Calculated properties

Formula; Symmetry; Theory; Result
AgBiS2; C2/c; DFT (r2SCAN); "conduction-band effective mass along b 0.31 m_0; electron effective mass along the c axis 0.45 m_0; electron effective mass perpendicular to the bc plane 2.6 m_0"
C10H8Br2CuN2; C2/c; r2SCAN+rVV10; "me* at 28° from [101] 8.1 m_0; conduction-band effective mass along b 9.5 m_0"
CsVAt3; P63/mmc; r2SCAN+rVV10; "conduction-band effective mass parallel to the ab plane 2.4 m_0; electron effective mass along the c axis 3.5 m_0"
Cs3AuF6; P4/mnc; DFT (r2SCAN); "conduction-band effective mass parallel to the ab plane 1.3 m_0; electron effective mass along the c axis 12 m_0"
Rb3PbNi2F9; P-3m1; r2SCAN+U; "conduction-band effective mass parallel to the ab plane 3.8 m_0; electron effective mass along the c axis 3.9 m_0"
PScSe4; C2/m; r2SCAN+rVV10; "electron effective mass m* along a direction tilted 5° from the reciprocal axis a* 0.50 m_0; conduction-band effective mass along b 0.52 m_0; effective mass mn* for electrons 5° away from the c axis 3.9 m_0"
F6SrW; R-3; r2SCAN+U; electron effective mass along the c axis 15 m_0
Cs2RbTaTe4; I-42m; r2SCAN+rVV10; "conduction-band effective mass parallel to the ab plane 0.81 m_0; electron effective mass along the c axis 1.1 m_0"